trigonal Ba₅Cr₅O₁₄ (P3̄m1) by HSE06 hybrid DFT → calculated band gap E_g 1.9 eV
monoclinic AgO₄PZn (P2₁/c), (100) surface by r2SCAN meta-GGA → γ_surf 0.6 J/m2
triclinic F₄₈ReSb₇Te₁₆ (P1) by r²SCAN+rVV10 → heat of formation -2.0 eV per atom
orthorhombic O₅Ra₂Y₂ (Pbam) by HSE06 hybrid DFT → calculated E_g (direct) 4.40 eV, calculated band gap with SOC 4.06 eV
orthorhombic perovskite CuO₃Se, (001) surface by r2SCAN meta-GGA → r²SCAN adsorption energy of H -0.49 eV
rhombohedral Ge₄Sb₂Te₇ (R3̄m) by r²SCAN+rVV10 → theoretical density 6.34 g/cm^3, ΔE vs. competing phases 27 meV per atom, cohesive energy per atom 3.09 eV per atom; vs measured: density = 6.408 g/cm³ (trigonal, calculated from lattice parameters)
cubic InReTi₂ (Fm3̄m) by r2SCAN meta-GGA → theoretical density 9.91 g/cm^3, ΔE vs. competing phases 141 meV per atom, cohesive energy per atom 5.10 eV per atom, density of states at the Fermi level 0.33 per eV per atom
cubic ordered RuSn₀.₀₆₂₅Si₀.₉₃₇₅ (Fm3̄m) by r2SCAN meta-GGA → elastic shear modulus 105 GPa, modulus of elasticity 280 GPa
trigonal IrPt₂ (P3̄m1), interstitial Ne (Neᵢ) by r2SCAN meta-GGA → V(host + one Ne atom) − V(host) 23.7 Å³, change in total magnetic moment of the cell on adding one Ne atom 0.00 Bohr magnetons
cubic ordered W₀.₂₅Mo₀.₇₅ (Fm3̄m) by DFT-LDA → elastic shear modulus 136 GPa, modulus of elasticity 356 GPa
BeGeSb2 (I-42d) by RPBE (remark: +0.95 eV on another face) → ΔE_H* − ΔE_OH* from RPBE 0.32 eV
rhombohedral B₂O₆Pb₃ (R3̄), (0001) surface by r²SCAN+rVV10 → γ_surf 0.1 J/m2